formula, symmetry, case, theory, remark, result, observed
I1 In1 Te1, "P2_1/c, #14", -, r²SCAN+D3(BJ), -, average interlayer spacing 6.986 Å, -
Bi1 Br1 O4 Sc2 (101), "P4/mmm, #123", 7.2 Å film, PBEsol, -, surface formation energy 0.49 J m⁻², -
Cu2GaAlO4, P-3m1, "(10-10) surface, 7.6 Å film", PBEsol, -, VBM depth below vacuum 4.98 eV, -
Ag1 Ti2 (110), "I4/mmm, #139", 8.1 Å film, PBE, -, WF 3.87 eV, -
Cd3 Hg3 Mg2 Se8, "P222, #16", "V_Hg[0] defect (site 1 of 2), 32-atom cell, from the pure elements", r²SCAN, doubtful: it includes the strain energy of another functional's geometry, formation energy E_f 2.93 eV, -
Se2 Ta1, "P6_3/mmc, #194", -, optB88-vdW, -, formation enthalpy -0.85 eV per atom, -
Hf1 Si8 Ta1 Ti2, "Pm, #6", "vanadium-on-Ti substitution (site 2 of 2), 1 in 4", PET-MAD-S 1.6 (machine-learned potential), -, substitution energy E_sub 0.91 eV, -
NbTa3Se8, C2/m, -, PET-OMat-S (machine-learned potential), -, formation enthalpy -0.61 eV per atom, -
m-ZrO2 (001), -, 10.6 Å film, LDA, -, CBM depth below vacuum 3.67 eV, ZrO2 (phase not stated): electron affinity 2.5 eV
TaMoSe4, Pmmn, "sheet, 3 layers", PBE+D3(BJ), -, density of states within about 0.2 eV of the Fermi energy 0.577 states/eV per atom, -
Hg1 Sn1 Ti2, "Pmmm, #47", -, PBEsol, -, cell volume per atom 18.2 Å³ per atom, -
Al6 Cu3 Pt1, "P3m1, #156", "Al_Cu[0] defect (site 2 of 3), 30-atom cell, from the pure elements", PET-OMat-S (machine-learned potential), -, formation energy E_f 1.37 eV, -
O6 Si2 Sn1, "C2, #5", -, LDA, -, electron effective mass m* 0.54 mₑ, -
chalcopyrite GaP0.5As0.5 (110), -, 17.7 Å film, r²SCAN, -, VBM depth below vacuum 5.33 eV, -
hexagonal ZnS, -, "Li_i[0] defect, 36-atom cell", PBE0, "doubtful: the cell, or its vacuum, may be too small for this result", theoretical largest gap near E_F 2.945 eV; theoretical occupied-unoccupied gap 0.000 eV, "undoped ZnS (2H, P63mc): band gap 3.91 eV (2 K, gap at Gamma)"
phi-AgIn2, I4/mcm, "neutral Ag vacancy, 24-atom cell, Ag-rich", PBE, -, formation energy E_f 0.30 eV, -
Ge2 Hf1 Si2 Ti1 (100), "C2, #5", 6.6 Å film, PBE, -, WF 4.15 eV, -
Bi1 Ge4 Sb3 Se10, "Pm, #6", -, LDA, doubtful: the gap is so narrow that the bands may be crossed or inverted, theoretical band-gap energy 0.02 eV, -
HfTiCu2Ge2, I4mm, -, PBE, doubtful: it includes the strain energy of another functional's geometry, formation enthalpy -0.45 eV per atom, -
Ba1 Cd2 Sb2 (10-11), "P-3m1, #164", 7.5 Å film, PBEsol, -, VBM depth below vacuum 3.90 eV, -
PbSnS2, R-3m, "neutral S interstitial, 28-atom cell", PBEsol, -, theoretical occupied-unoccupied gap 0.043 eV, -
Ir1 Ru1 (11-20), "P-6m2, #187", 9.5 Å film, PBE, -, WF 4.80 eV, -
corundum-type Ga2O3 (0001), -, 9.0 Å film, PET-OMat-S (machine-learned potential), -, surface formation energy 0.91 J m⁻², -
L10 PtFe (110), "P4/mmm, #123", 7.6 Å film, PBEsol, -, mean nearest-neighbour distance 2.619 Å; film thickness measured between the outermost atomic centers 5.652 Å; shortest interatomic contact 2.618 Å, -
In2 N6 Sc3 Y1, "Pmmm, #47", -, MACE-MPA-0 (machine-learned potential), -, formation enthalpy -1.12 eV per atom, -
As1 Hg3 I1 S1 Se3, "P6_3mc, #186", "two-dimensional structure, 1 layer", r²SCAN+D3(BJ), -, electron effective mass m* 0.43 mₑ, -
GeSiO4, P2/c, "(001) surface, 9.3 Å film", MACE-MPA-0 (machine-learned potential), -, surface formation energy 1.30 J m⁻², -
Ge3 Mo8 Si3 V2, "C2, #5", "Vac_Mo[0] defect (13-fold site), 32-atom cell", r²SCAN, -, mean radial shift ⟨Δr⟩ of the defect's first neighbours (negative if inward) -0.029 Å; largest displacement magnitude among host-lattice atoms 0.245 Å, -
S4 Sn1 Zr1 (110), "Imma, #74", 10.3 Å film, PET-OMAD-S (machine-learned potential), -, surface formation energy 0.43 J m⁻², -
ordered Sn0.5Ge0.5O2, "P2, #3", -, PBE, -, calculated density 4.362 g cm⁻³; mean nearest-neighbour distance 1.825 Å; unit-cell parameter a 6.087 Å; b-axis lattice constant 5.291 Å; c lattice constant 9.056 Å; β (conventional cell) 91.41 deg, -
Mo1 S1 Se3 W1, "Cm, #8", "two-dimensional structure, 2 layers", optB88-vdW, -, CBM depth below vacuum 4.29 eV, -
La2 O1 S2 (010), "Pnma, #62", 4.1 Å film, PBE+D3(BJ), -, CBM depth below vacuum 2.40 eV, -